Computed values

r2SCAN+rVV10 predicts that the etch step (*O)2SiF2 + MeOH(g) → (*O)SiF2(OCH3) + *OH (MeOH breaking the Si-O back bond; once the site has reacted with 1 HF) on α-cristobalite SiO<sub>2</sub>(101) at a single-silanol coverage of 4.9 groups/nm² (simulation cell of 1.63 nm²) (remark: charges from the smooth valence density) has a total Bader charge of the atoms that came from the gas (at the transition state) of -0.03 e and a total Bader charge of the atoms that came from the gas (with the products adsorbed) of -0.10 e.